Computed values

Q: What does r²SCAN and HSE06 give for rhombohedral TaEuBa2O6 (R-3)?
A: The optical permittivity ε_opt is 4.15, the ionic contribution to the dielectric constant is 32.8, the refraction index is 2.04, the birefringence Δn is 0.016, the R (below Eg) is 0.117 and the αe is 18.9 Å³ per formula unit.

Q: What does HSE06 hybrid DFT give for cubic Ga5Bi3O12 (Ia-3d)?
A: The optical permittivity ε_opt is 4.73, the refraction index is 2.18, the birefringence Δn is 0.000, the R (below Eg) is 0.137 and the αe is 32.6 Å³ per formula unit.